Simulation summary

- CoCu [P-6m2], (11-20)-oriented surface, slab thickness = 3.7 Å: PBEsol (remark: doubtful: it includes the strain energy of another functional's geometry) surface energy 2.70 J m-2
- aluminium phosphate [I-4]: PBEsol length of lattice vector a 5.051 Å, lattice parameter c 7.417 Å, mass density 2.140 g/cm^3, mean nearest-neighbour distance 1.568 Å, shortest interatomic distance 1.533 Å; vs experiment: AlPO4 (berlinite, P3121): density = 2.62 g/cm³ (298 K)
- PdZnAl4 [R-3m], neutral v_Pd defect, 24-atom cell, chemical potentials of the pure elements: WC (remark: doubtful: it includes the strain energy of another functional's geometry) defect formation enthalpy ΔH_f 2.96 eV
- Ga2Al4P2Sb3As [P1]: r²SCAN mass density 4.162 g/cm^3, mean nearest-neighbour distance 2.452 Å, length of lattice vector a 7.151 Å, cell length b 7.152 Å, lattice parameter c 7.155 Å, As–neighbour distance averaged over the 4 closest atoms 2.485 Å
- ordered MgGe0.5Si0.5O3 [R3], Al_Si defect, 1 out of 4: SevenNet-0 (machine-learned potential) substitutional energy 0.49 eV
- TaTi3Si3Ge [Pmm2], neutral Ta_Ge defect, 32-atom supercell: PBEsol near-Fermi-level density of states (DOS, window half-width ≈ 0.4 eV) 0.668 states/eV per atom
- thallium metavanadate [Pbcm]: PBEsol theoretical minimum direct band gap 2.788 eV
- Sn2GeSeTe2 [P3m1]: PBE Debye temperature from elastic wave velocities 194.2 K
- ordered Ga0.5Al0.5Bi [P3m1], (11-20)-oriented surface, slab thickness = 11.2 Å: PBEsol valence band maximum below the vacuum level 4.38 eV
- CoNiSi [Pmn21], (100) surface, 3.7 Å film: r²SCAN theoretical bandgap energy 0.00 eV
- LiAlO2 [P41212], (001) surface, 7.8 Å film: HSE06 theoretical bandgap energy 5.40 eV
- Ca4InBi [P4mm], Sc_Ca defect (next to 1 Bi, 8 Ca and 4 In), 1 out of 16: rSCAN (remark: doubtful) near-Fermi-level density of states (DOS, window half-width ≈ 0.4 eV) 0.714 states/eV per atom
- TiSiN2O [Cc], (010)-oriented surface, slab thickness = 11.6 Å: HSEsol theoretical minimum direct band gap 3.125 eV
- ordered In0.6Al0.4As0.8Sb0.2 [P1], Pb_In defect (site 1 of 3), 1 out of 9: r²SCAN theoretical largest E_g near the Fermi energy 0.232 eV, theoretical E_gap (HOMO-LUMO) 0.000 eV
- Ba3CaF4Cl4 [I4mm], neutral Cl vacancy (13-fold site), 24-atom cell: r²SCAN+D4 theoretical largest E_g near the Fermi energy 4.484 eV, theoretical E_gap (HOMO-LUMO) 0.847 eV
- ordered Sc0.5Al0.5N [P3m1]: PBEsol length of lattice vector a 3.327 Å, lattice parameter c 5.118 Å, mass density 3.383 g/cm^3, mean nearest-neighbour distance 1.940 Å, shortest interatomic distance 1.882 Å